First-principles data

rev-vdW-DF2 gives the formation of Hhfac* and OH* from hfac* and H2O* on Rh(100) (Hhfac: hexafluoroacetylacetone (enol), hfac: hexafluoroacetylacetonate) (remark: this method missed its lab check; a lower minimum lies just before the saddle) an activation barrier from the separately adsorbed reactants of 0.03 eV.
RPBE//rev-vdW-DF2 gives the reaction Ru(C6H6)(tmm)* + O* → Ru(cyclo[CCHCHCHCHCH])(tmm)* + OH* on Ru(0001) precovered with 10.1 O per nm² (1.59 nm² cell, tmm: trimethylenemethane) (remark: only an estimate, as no saddle converged) an activation barrier from the separately adsorbed reactants of 1.28 eV.
rev-vdW-DF2 predicts that the reaction Al(CH3)3Cl* + NiCl* → Al(CH3)2Cl* + Ni(CH3)Cl* on Al-terminated Ni2Al3(10-11) (remark: this method missed its lab check; the barrier may be far too high, as the path may not begin at the reactant's lowest pose; only an estimate, as no saddle converged) has an activation barrier from the separately adsorbed reactants of 1.32 eV.
RPBE//rev-vdW-DF2 predicts that the surface reaction NiCl2_ads + H_ads → NiCl_ads + HCl_ads on Al-terminated NiAl(100) (remark: freeing the products takes more than this barrier; only an estimate, as no saddle converged; a reactant or product has no intact minimum) has an activation barrier from the separately adsorbed reactants of 1.91 eV.
RPBE//rev-vdW-DF2 gives the reaction TaF5* + H* → TaF4* + HF* on Si-terminated TaSi2(10-12) precovered with 13.8 H per nm² (cell cross-section 1.53 nm^2) (remark: the surface itself rearranges; the barrier may be too high, as the path starts above the reactants' lowest state; the layer rearranges into a higher form than its reference, and a lower one may exist; the barrier may be too low, as DFT didn't follow the whole path; DFT didn't follow the whole path) an activation barrier from the separately adsorbed reactants of 2.57 eV.
RPBE//rev-vdW-DF2 gives the reaction Hf(MeCp)2N* + H* → Hf(MeCp)N* + MeCpH* on Hf/N-terminated HfN(100) (MeCpH: 1-methylcyclopentadiene) (remark: an adsorbate's ring lies on the surface, and has nearly left its metal; the saddle is only one stage's, and another may be higher; the barrier may be far too high, as the path may not begin at the reactant's lowest pose; DFT didn't follow the whole path) an activation barrier from the separately adsorbed reactants of 1.67 eV.
r2SCAN+rVV10//rev-vdW-DF2 gives MoO2Cl2* + H* ⟶ MoO2Cl* + HCl* over the Si-terminated tetragonal-phase MoSi2(112) slab precovered with 7.3 H atoms per nm² (cell cross-section 1.24 nm^2) (remark: the same calculation in rev-vdW-DF2 missed its lab check on clean surfaces' barriers; the surface itself rearranges; the layer rearranges into a higher form than its reference, and a lower one may exist; an adsorbed state may be short-lived; it may split as it lands; the barrier may be far too high, as the path may not begin at the reactant's lowest pose) an activation barrier from the separately adsorbed reactants of 3.19 eV.
optB88-vdW//rev-vdW-DF2 gives the reaction MoCp2Cl2* + H* → MoCpCl2* + CpH* on Mo(110) precovered with 11.4 H per nm² (cell cross-section 1.75 nm^2) (remark: the same calculation in rev-vdW-DF2 missed its lab check on clean surfaces' barriers; an adsorbed state may be short-lived; only an estimate, as no saddle converged) an activation barrier from the separately adsorbed reactants of 1.02 eV.